[r2SCAN] Li5CdCu4 in Cmmm (remark: without LO-TO splitting): top zone-centre optical mode = 440 cm^-1
[PET-MAD-S 1.6 (machine-learned potential)] HfSiC2 in P63mc, at 2.5 GPa: Tr(κ_L)/3 at 300 K = 41.17 W m⁻¹ K⁻¹, in-plane (⊥ c) lattice thermal conductivity at 300 K = 48.12 W m⁻¹ K⁻¹, c-axis lattice thermal conductivity at 300 K = 27.28 W m⁻¹ K⁻¹, isotopically pure lattice thermal conductivity κ_pure at 300 K, averaged over x, y and z = 42.50 W m⁻¹ K⁻¹